## amorphous InGaZnO$_{4}$, Zn atom (with a share of the trapped electrons; neighbours O at 1.96, 1.97 and 1.97 Å; nearest metal In at 2.73 Å; 2.45 Å from the defect) at interstitial H (charge -1; as a hydroxyl; nearest metals Zn at 2.4 Å, Zn at 2.6 Å, In at 2.8 Å, In at 2.8 Å and In at 2.9 Å)
HSE06 ΔSCF on r2SCAN geometries results
remark: not checked against measurements; a learned potential made the glass; it may ionize in a larger cell; metals trap two of the electrons, and in HSE06 such forms are almost never as stable as charge +1; without the cell's charged background, about 0.2 eV higher per unit of positive charge
ΔBE(Zn 2p) relative to the Zn mean in the defect-free film: -0.84 eV

## amorphous mixed oxide of indium, gallium and zinc in the atomic proportions 1:1:2, Zn atom (neighbours O at 2.01, 2.06, 2.06, 2.13 and 2.18 Å; nearest metal Ga at 2.99 Å), non-defective cell, melt-quench realization 3
HSE06 ΔSCF on r2SCAN geometries results
remark: not checked against measurements; a learned potential made the glass
ΔBE(Zn 2p) relative to the Zn mean in the defect-free film: 0.18 eV

## amorphous mixed oxide of indium, gallium and zinc in the atomic proportions 5:1:6, Zn atom (neighbours O at 1.92, 1.97, 2.10 and 2.35 Å; H at 1.64 Å; nearest metal Zn at 2.78 Å; 1.64 Å from the defect) at an O vacancy holding two H (charge 0; as two H on metals; the missing O was bonded to 1 In and 3 Zn; nearest metals Zn at 1.9 Å, Zn at 1.9 Å, In at 2.1 Å, Zn at 2.2 Å and In at 3.6 Å)
LAK ΔSCF on r2SCAN geometries results
remark: not checked against measurements; a learned potential made the glass
ΔBE(Zn 2p) relative to the Zn mean in the defect-free film: -0.04 eV

## amorphous mixed oxide of indium, gallium and zinc in the atomic proportions 2:1:3, metal atom (of those within 4 Å) whose 1s level changes most at an O vacancy (charge +2)
r2SCAN ΔSCF results
remark: not checked against measurements; a learned potential made the glass; without the cell's charged background, about 0.2 eV higher per unit of positive charge; some sites include a lasting rearrangement of the glass
mean shift in Zn 2p core-electron binding energy (ΔCEBE) across 4 sites where the atom is zinc, measured from that element's average in the defect-free film: 0.71 eV
Zn 2p CLS (min. of 4 Zn sites, site BE minus average Zn BE in the defect-free film): 0.13 eV
ΔBE(Zn 2p) relative to the Zn mean in the defect-free film (max of 4 Zn sites): 1.15 eV

## amorphous Al2O3 on amorphous In3GaZn2O8, Zn atom (bonded to 5 O at 1.95 to 2.26 Å; 4.8 Å into the amorphous In3GaZn2O8 from the interface) in a stack
r2SCAN ΔSCF on HSE06 geometries results
remark: atoms' shifts narrowly missed their lab check; one small model of the interface
Zn 2p CLS vs. mean BE inside a-In$_{3}$GaZn$_{2}$O$_{8}$: 0.25 eV

## gallium zinc oxide (amorphous, 1 Ga per 5 Zn), Zn atom (with a share of the trapped electrons; neighbours O at 1.96 and 2.05 Å; nearest metal Zn at 2.41 Å; 4.02 Å from the defect) at interstitial H (charge -1; as a hydroxyl; nearest metals Zn at 2.4 Å, Zn at 2.4 Å, Zn at 2.6 Å, Zn at 2.6 Å and Zn at 2.7 Å)
HSE06 ΔSCF on r2SCAN geometries results
remark: not checked against measurements; a learned potential made the glass; metals trap two of the electrons, and in HSE06 such forms are almost never as stable as charge +1; includes a lasting rearrangement of the glass; without the cell's charged background, about 0.2 eV higher per unit of positive charge
ΔBE(Zn 2p) relative to the Zn mean in the defect-free film: 0.09 eV

## amorphous In-Zn oxide (In:Zn = 1:1), Zn atom (neighbours O at 1.93, 1.96, 2.00 and 2.01 Å; nearest metal Zn at 2.79 Å; 2.26 Å from the defect) at an O vacancy (charge +2; the missing O was bonded to 1 In and 3 Zn; nearest metals Zn at 2.3 Å, Zn at 2.3 Å, Zn at 2.5 Å, In at 2.5 Å and Zn at 3.0 Å)
HSE06 ΔSCF on r2SCAN geometries results
remark: not checked against measurements; a learned potential made the glass; without the cell's charged background, about 0.2 eV higher per unit of positive charge
ΔBE(Zn 2p) relative to the Zn mean in the defect-free film: 0.37 eV

## amorphous In-Ga-Zn oxide (In:Ga:Zn = 2:1:1), Zn atom (neighbours O at 1.92, 1.96, 1.99 and 2.20 Å; H at 1.69 Å; nearest metal Zn at 2.73 Å; 1.69 Å from the defect) at interstitial H (charge -1; as H on metal; nearest metals Zn at 1.7 Å, In at 1.9 Å, In at 2.6 Å, Zn at 2.7 Å and In at 3.0 Å)
r2SCAN ΔSCF results
remark: not checked against measurements; a learned potential made the glass; usually not the lowest form at this charge; without the cell's charged background, about 0.2 eV higher per unit of positive charge
ΔBE(Zn 2p) relative to the Zn mean in the defect-free film: -0.19 eV

## amorphous mixed oxide of indium, gallium and zinc in the atomic proportions 1:3:6, Zn atom (with a share of the trapped electrons; neighbours O at 1.94, 1.94 and 2.37 Å; nearest metal Ga at 2.36 Å; 1.82 Å from the defect) at an O vacancy holding one H (charge -1; as H on metal; the missing O was bonded to 2 Ga and 2 Zn; nearest metals Ga at 1.3 Å, Zn at 1.8 Å, Zn at 2.0 Å, Zn at 3.1 Å and Ga at 3.6 Å)
LAK ΔSCF on r2SCAN geometries results
remark: not checked against measurements; a learned potential made the glass; metals trap two of the electrons, and in HSE06 such forms are almost never as stable as charge +1; includes a lasting rearrangement of the glass; without the cell's charged background, about 0.2 eV higher per unit of positive charge
ΔBE(Zn 2p) relative to the Zn mean in the defect-free film: 0.32 eV

## wurtzite ZnO in P63mc, Ag on Zn's site next to a vacancy of O, charge -1, atom: Zn with 3 O at 2.00 to 2.02 Å and 1 Ag at 2.55 Å, 1.8 Å from the defect
HSE06 ΔSCF on r2SCAN geometries results
remark: such values missed their lab check, which had only other elements
Zn 2p core-level shift relative to the perfect crystal: -0.22 eV

## indium zinc oxide (amorphous, 1 In per 3 Zn), Zn atom (neighbours O at 1.99, 1.99 and 1.99 Å; H at 1.62 Å; nearest metal Zn at 2.91 Å; 1.62 Å from the defect) at interstitial H (charge -1; as H on metal; nearest metals Zn at 1.6 Å, Zn at 1.8 Å, In at 2.2 Å, Zn at 2.6 Å and Zn at 3.4 Å)
HSE06 ΔSCF on r2SCAN geometries results
remark: not checked against measurements; a learned potential made the glass; usually not the lowest form at this charge; includes a lasting rearrangement of the glass; without the cell's charged background, about 0.2 eV higher per unit of positive charge
ΔBE(Zn 2p) relative to the Zn mean in the defect-free film: 0.28 eV

## amorphous In-Ga-Zn oxide (In:Ga:Zn = 3:1:2), Zn atom (neighbours O at 1.87, 1.92, 2.00 and 2.02 Å; nearest metal Zn at 2.86 Å; 2.52 Å from the defect) at interstitial H (charge +1; as a hydroxyl; nearest metals Zn at 2.5 Å, In at 2.5 Å, Zn at 2.7 Å, In at 2.8 Å and Ga at 3.5 Å)
r2SCAN ΔSCF results
remark: not checked against measurements; a learned potential made the glass; includes a lasting rearrangement of the glass; without the cell's charged background, about 0.2 eV higher per unit of positive charge
ΔBE(Zn 2p) relative to the Zn mean in the defect-free film: 0.46 eV